formula, space group, case, experimental value, theory, remark, result
spinel Mg2SiO4, -, "Cu-for-Si substitution, site fraction 1/8", -, LDA+U, -, total magnetization of the cell 3 Bohr magnetons; largest atomic spin magnetic moment 0.890 Bohr magnetons
In7As4Sb3, R3, "Hg-for-In substitution (site 2 of 3), 7.14% Hg-doped", -, r2SCAN, -, cell parameter a 11.74 angstrom; c 10.94 angstrom; mean dopant–neighbour distance over the 4 closest atoms 2.719 angstrom; change in cell volume per atom -0.337 %
CdZnGe2O6, C2/c, -, -, SevenNet-0 (machine-learned potential), without LO-TO splitting, ω_max(Γ) 817 1/cm
Zr2Ir2NiCuAl2, P-4m2, "neutral Ni on the Al site, supercell size: 32 atoms", -, HSEsol, -, electronic DOS in a window of about ±0.4 eV centered on the Fermi energy 0.503 states/eV per atom
Y2PTe, R-3m, "neutral Te vacancy, 28-atom cell, from the pure elements", -, GAM, doubtful: it includes the strain energy of another functional's geometry, formation energy 2.54 eV
SrPbTi2O6, P-1, "neutral vacancy on the Ti sublattice (site 1 of 2), supercell size: 40 atoms", Pb0.5Sr0.5TiO3 (alloy): optical gap = 3.55 eV (film), DSH, "doubtful: the moment doesn't fit the electron count, so bands are partly filled on this k-mesh", calculated largest energy gap near the Fermi level 2.527 eV; calculated occupied-unoccupied gap 0.000 eV; total magnetization of the cell 1 Bohr magnetons; largest atomic spin magnetic moment 0.929 Bohr magnetons
Sr2AlBiO6, I4/m, "neutral vacancy on the O sublattice (6-fold site), supercell size: 30 atoms", -, DD-r2SCANH, -, calculated occupied-unoccupied gap 1.645 eV
CaCo2Sn2, I4/mmm, -, -, PET-OMat-S (machine-learned potential), -, lowest optical-branch frequency at the BZ center (negative for an imaginary mode) 71.89 1/cm